First-principles data

filled skutterudite Ru4SrSb12 was studied in r2SCAN, from the Fermi surface, where its mean plasma energy ħω_p equals 1.59 eV.